Simulation summary

NaTbP4O12 (space group P21/c) / r2SCAN / m<sub>e</sub>* at 4° from a 0.54 m_0 / electron effective mass m<sub>e</sub>* at 4° from the (001) normal 0.56 m_0 / m<sub>e</sub>* along b 0.57 m_0
monoclinic Cs<sub>2</sub>CeNp<sub>2</sub>Se<sub>6</sub> (space group C2/m, #12) / r²SCAN+rVV10 / electron effective mass along a 1.1 m_0 / m<sub>e</sub>* along b 1.4 m_0
monoclinic Li<sub>2</sub>Al<sub>2</sub>CrSbO<sub>8</sub> (space group Cm, #8) / r²SCAN+U / electron effective mass m<sub>e</sub>* at 12° from the (001) normal 0.83 m_0 / m<sub>e</sub>* perpendicular to that axis 0.67 m_0
triclinic K<sub>2</sub>Pd(SO<sub>4</sub>)<sub>2</sub> (space group P-1, #2) / r2SCAN / m<sub>e</sub>* at 2° from a 2.1 m_0
triclinic Ag<sub>2</sub>HgF<sub>6</sub> (space group P-1, #2) / r²SCAN+rVV10 / conduction-band effective mass 13° off the bc-plane normal 1.5 m_0 / m<sub>e</sub>* along c 5.1 m_0
monoclinic Ag<sub>6</sub>Se<sub>2</sub>S (space group C2/c, #15) / r2SCAN / m<sub>e</sub>* at 12° from a 0.18 m_0 / electron effective mass m<sub>e</sub>* at 12° from the (001) normal 0.40 m_0 / m<sub>e</sub>* along b 0.81 m_0
monoclinic C<sub>6</sub>H<sub>9</sub>NO<sub>6</sub> (space group Cc, #9) / r²SCAN+rVV10 / m<sub>e</sub>* along b 2.6 m_0 / conduction-band effective mass 12° off the bc-plane normal 3.1 m_0 / effective electron mass at 12° to the c direction 22 m_0
orthorhombic Rb<sub>2</sub>MnO<sub>3</sub> (space group Cmcm, #63) / r²SCAN+U / m<sub>e</sub>* along c 1.5 m_0 / electron effective mass along a 13 m_0 / m<sub>e</sub>* along b 34 m_0
monoclinic In<sub>2</sub>GeSe<sub>4</sub> (space group C2/m, #12) / r²SCAN+rVV10 / m<sub>e</sub>* at 3° from a 0.13 m_0 / m<sub>e</sub>* along b 0.30 m_0 / electron effective mass m<sub>e</sub>* at 3° from the (001) normal 0.35 m_0
NaLi2AsS4 (space group Pmn21) / r2SCAN / m<sub>e</sub>* along b 1.3 m_0 / m<sub>e</sub>* along c 1.4 m_0 / electron effective mass along a 1.8 m_0
trigonal CaMg<sub>2</sub>BiAs (space group P3m1, #156) / r²SCAN+rVV10 / electron mass m* in the basal (ab) plane 0.27 m_0 / m<sub>e</sub>* along c 2.3 m_0
rhombohedral CsK<sub>2</sub>ScCl<sub>6</sub> (space group R3, #146) / r²SCAN+rVV10 / m<sub>e</sub>* along c 22 m_0
triclinic Cs<sub>2</sub>ZnP<sub>2</sub>Se<sub>6</sub> (space group P-1, #2) / r²SCAN+rVV10 / electron effective mass at 29° from the normal to the ac plane 0.51 m_0 / conduction-band effective mass 31° off the bc-plane normal 0.84 m_0 / electron effective mass m<sub>e</sub>* at 8° to [11−1] 1.5 m_0
monoclinic Cs<sub>2</sub>La<sub>2</sub>PaSe<sub>6</sub> (space group C2/m, #12) / r²SCAN+rVV10 / m<sub>e</sub>* along b 2.9 m_0 / m<sub>e</sub>* at 6° from a 2.9 m_0 / electron effective mass m<sub>e</sub>* at 6° from the (001) normal 10 m_0
Ta2Pt3S8 (space group Pbam) / r2SCAN / m<sub>e</sub>* along c 0.23 m_0 / m<sub>e</sub>* along b 2.7 m_0 / electron effective mass along a 4.2 m_0
triclinic MnPO<sub>4</sub> (space group P-1, #2) / r²SCAN+U / effective electron mass at 3° to the c direction 0.97 m_0 / electron effective mass m<sub>e</sub>* at 9° to [1−10] 1.7 m_0 / electron effective mass m<sub>e</sub>* at 5° to [110] 12 m_0
orthorhombic NaPtPaSe<sub>3</sub> (space group Cmcm, #63) / r2SCAN / electron effective mass along a 4.8 m_0 / m<sub>e</sub>* along c 36 m_0
monoclinic La<sub>2</sub>YScO<sub>6</sub> (space group P2<sub>1</sub>/c, #14) / r2SCAN / m<sub>e</sub>* along b 1.5 m_0 / electron effective mass m<sub>e</sub>* at 4° from the (001) normal 1.6 m_0 / m<sub>e</sub>* at 4° from a 4.1 m_0
monoclinic Tl<sub>3</sub>PaBr<sub>7</sub> (space group Cm, #8) / r²SCAN+rVV10 / conduction-band effective mass 13° off the bc-plane normal 23 m_0 / effective electron mass at 13° to the c direction 33 m_0 / m<sub>e</sub>* along b 46 m_0
monoclinic CuMn<sub>3</sub>Cl<sub>8</sub> (space group C2/m, #12) / r²SCAN+U+rVV10 / electron effective mass along a 1.8 m_0 / m<sub>e</sub>* along b 2.5 m_0
triclinic Mg<sub>3</sub>BiSb (space group P-1, #2) / r²SCAN+rVV10 / m<sub>e</sub>* at 5° from a 0.27 m_0 / effective electron mass at 5° to the c direction 0.31 m_0 / electron effective mass at 2° from the normal to the ac plane 0.79 m_0
orthorhombic In(SH)Se (space group Cmc2<sub>1</sub>, #36) / r²SCAN+rVV10 / electron effective mass along a 0.30 m_0 / m<sub>e</sub>* along b 0.39 m_0 / m<sub>e</sub>* along c 0.43 m_0
monoclinic La<sub>2</sub>Hf<sub>2</sub>O<sub>7</sub> (space group P2<sub>1</sub>, #4) / r2SCAN / electron effective mass along a 1.9 m_0 / m<sub>e</sub>* along b 11 m_0
trigonal LiInNpBr<sub>6</sub> (space group P-31c, #163) / r²SCAN+rVV10 / electron mass m* in the basal (ab) plane 10 m_0